{"compound": "InSbCl6", "space_group": "P312", "system": "neutral Cl self-interstitial (Cl(i)), 24-atom cell", "method": "r²SCAN+D3(BJ)", "max. displacement of host atoms [angstrom]": 1.367}
{"compound": "Cs2Sb2Al2O7", "space_group": "P-3m1", "system": "(10-10) facet, 9.9 Å film", "method": "TASK", "computed Eg [eV]": 1.38}